Computed values

[r2SCAN+rVV10//rev-vdW-DF2] dissociation step *Ru(CH2CHCHCH2)(CO) → *Ru(CH2CHCHCH2) + *CO on the (0001) facet of Ru (remark: this method puts whole depositions too far uphill): reaction energy with each species adsorbed separately = 0.10 eV